Computed values

1. CSi (P63mc), 4H polytype, pure shear stress on the (11-20) plane in the [0001] direction: r²SCAN d(Si–C) of the most stretched bond at shear strain γ = 0% 1.885 Å, d(Si–C) of the most stretched bond at shear strain γ = 1.4% 1.890 Å, d(Si–C) of the most stretched bond at shear strain γ = 3.5% 1.897 Å, d(Si–C) of the most stretched bond at shear strain γ = 7% 1.911 Å, d(Si–C) of the most stretched bond at shear strain γ = 10.5% 1.928 Å, d(Si–C) of the most stretched bond at shear strain γ = 14% 1.946 Å